Calculated properties

At the r²SCAN with HSE06 band edges level, a substitutional sulfur impurity at the oxygen site in orthorhombic MgSeO4 (space group Cmcm) (on the 8f position with (x, y, z) = (0, 0.24, 0.04)) shows a donor level (0/+1) above Ev of 3.37 eV and a donor level (0/+1) below Ec of 1.97 eV.
According to DD-RSH-CAM, a substitutional magnesium impurity at the lithium site in cubic K2LiGaF6 (space group Fm-3m) has a transition level (-1/+1) above Ev of 10.91 eV and a transition level (-1/+1) below Ec of 2.54 eV.
According to DD-RSH-CAM, a substitutional tungsten impurity at the tantalum site in rhombohedral AgTaO3 (space group R-3c) has a donor level (0/+1) above Ev of 3.19 eV, a donor level (0/+1) below Ec of 1.06 eV, an acceptor level (-1/0) above Ev of 3.46 eV, an acceptor level (-1/0) below Ec of 0.79 eV, a double acceptor level (-2/-1) above Ev of 3.62 eV and a double acceptor level (-2/-1) below Ec of 0.62 eV.
According to DD-RSH-CAM, Sn on In's site in Ag2InBS4 (space group I-4) (remark: further charges may be stable) has a transition level (-1/+1) above Ev of 1.86 eV and a transition level (-1/+1) below Ec of 0.65 eV.
At the DD-RSH-CAM level, Sb on Sn's site in Mg2SnSiAs4 (space group I-4) shows a donor level (0/+1) above Ev of 1.58 eV, a donor level (0/+1) below Ec of 0.49 eV, an acceptor level (-1/0) above Ev of 1.94 eV and an acceptor level (-1/0) below Ec of 0.13 eV.
At the HSE level, a substitutional phosphorus impurity at the silicon site in tetragonal BeZnSi2As4 (space group I-4) (Wyck. 2d, x/a = 0, y/b = 0.5, z/c = 0.75) shows a donor level (0/+1) above Ev of 1.49 eV, a donor level (0/+1) below Ec of 0.27 eV, an acceptor level (-1/0) above Ev of 1.76 eV and an acceptor level (-1/0) below Ec of 0.00 eV.
According to r²SCAN+rVV10 with HSE06 band edges, a tin-on-bismuth antisite in monoclinic Bi3InSn2Se8 (space group C2/m) (2a (0, 0, 0)) (remark: further charges may be stable) has a transition level (-1/+1) above Ev of 0.24 eV and a transition level (-1/+1) below Ec of 0.41 eV.
According to r²SCAN with HSE06 band edges, a ruthenium interstitial defect in bixbyite Dy2O3 (remark: further charges may be stable; 4f levels left out) has a donor level (0/+1) above Ev of 4.32 eV, a donor level (0/+1) below Ec of 1.16 eV, an acceptor level (-1/0) above Ev of 4.58 eV, an acceptor level (-1/0) below Ec of 0.91 eV, a double acceptor level (-2/-1) above Ev of 4.59 eV and a double acceptor level (-2/-1) below Ec of 0.90 eV.
At the r²SCAN with HSE06 band edges level, the iodine vacancy in tetragonal DyBi2O4I (space group P4/mmm) (remark: 4f levels left out) shows a donor level (0/+1) above Ev of 2.17 eV and a donor level (0/+1) below Ec of 0.00 eV.
At the r²SCAN with HSE06 band edges level, a nitrogen-on-silicon antisite in monoclinic SrSi7N10 (space group Pc) (2a (0.65, 0.38, 0.28)) (remark: further charges may be stable) shows a triple acceptor level (-3/-2) above Ev of 3.76 eV and a triple acceptor level (-3/-2) below Ec of 1.56 eV.
According to HSE, a substitutional zirconium impurity at the yttrium site in monoclinic Y2Mo4O15 (space group P21/c) (remark: further charges may be stable) has a donor level (0/+1) above Ev of 4.16 eV and a donor level (0/+1) below Ec of 0.64 eV.
At the r²SCAN level, a substitutional oxygen impurity at the nitrogen site complexed with a substitutional oxygen impurity at the nitrogen site in zinc-blende BN shows a transition level (0/+2) above Ev of 3.49 eV.